Computed values

compound & method & spacing [Å] \\
\hline
Cu3Au(111) on SnO2(110) (rutile structure) & r2SCAN+rVV10 & 1.66 \\
orthorhombic perovskite-structured LaInO$_{3}$(001)–Sb(0001) interface & r2SCAN+rVV10 & 2.00 \\
orthorhombic perovskite-structured LaInO$_{3}$(100)–Pb(001) interface & r2SCAN+rVV10 & 2.34 \\
rock salt-structured LiF(001)–Cu(111) interface & r2SCAN+rVV10 & 2.91 \\
TiO2-ended cubic perovskite-structured BaTiO$_{3}$(001)–Au(111) interface & r2SCAN+rVV10 & 2.76 \\
fluorite-structured CeO$_{2}$(111)–Ru(0001) interface & r2SCAN+rVV10 & 1.53 \\
fluorite-structured CaF$_{2}$(110)–Rh(111) interface & r2SCAN+rVV10 & 2.48 \\
fluorite-structured ThO$_{2}$(110)–Ir(001) interface & r2SCAN+rVV10 & 2.26 \\
Al3Sc(111) on Nb-ended NbB2(0001) (aluminium diboride structure) & r2SCAN+rVV10 & 2.31 \\
wolframite-structured ZnWO$_{4}$(010)–Ir(001) interface & r2SCAN+rVV10 & 2.01 \\
orthorhombic perovskite-structured CaZrO$_{3}$(001)–Rh(001) interface & r2SCAN+rVV10 & 1.67 \\
lithiophosphate-structured Li$_{3}$PO$_{4}$(110)–Au(111) interface & r2SCAN+rVV10 & 2.50 \\